Simulation summary

We ran RPBE//r2SCAN+rVV10 on the reaction OH(surface) + HBr(g) → Br(surface) + H2O(g) on β-Si3N4(0001) with 6.0 OH and 6.0 NH per nm², after Br-for-OH exchange at 4.0 per nm² (A = 1.50 nm² per surface cell) (remark: not checked against measurements; the starting surface has a lower form) and found that its average reaction energy from zero to this coverage is 0.35 eV and its coverage-averaged reaction energy, 2.0 nm⁻² → this coverage is 0.37 eV. When the reaction O(surface) + Cl2(g) → 2 Cl(surface) + 1/2 O2(g) on clean (001) surface of anatase TiO2 with 7.0 O nm⁻² exchanged for Cl at a ratio of 2 Cl per O (A = 1.28 nm² per surface cell) is calculated with rev-vdW-DF2//r2SCAN+rVV10 (remark: not checked against measurements; a rebuilt layer, which a real surface needn't reach; the starting surface has a lower form), the average reaction energy from zero to this coverage is -0.15 eV. We ran r2SCAN+rVV10 on the reaction S(g) → S(surface) on S-adsorbed W(110) (θ = 4.7 S/nm², initially adsorbate-free surface) (A = 0.85 nm² per surface cell) (remark: this method missed its lab check) and found that its average reaction energy from zero to this coverage is -6.49 eV. We ran HSE06//r2SCAN+rVV10 on the reaction O(surface) + 2 HBr(g) → 2 Br(surface) + H2O(g) on initially bare rutile GeO2(110), after replacing 1.9 O per nm² by 2 Br each (1.07 nm² cell) (remark: not checked against measurements; sensitive to the slab's thickness) and found that its average reaction energy from zero to this coverage is -0.90 eV and its coverage-averaged reaction energy, 0.9 nm⁻² → this coverage is -0.86 eV.